Computed values

- La2RhCd4Ge2 in I4/mmm: HSE06 (remark: doubtful: it includes the strain energy of another functional's geometry) formation energy per atom -0.51 eV atom⁻¹
- MoWAl6 in C2/m, No. 12: revTPSS (remark: doubtful: it includes the strain energy of another functional's geometry) formation energy per atom -0.19 eV atom⁻¹